Calculated properties

alpha-quartz silicon dioxide by rSCAN (remark: doubtful: it includes the strain energy of another functional's geometry) → energy relative to the Imma structure -15.52 meV/atom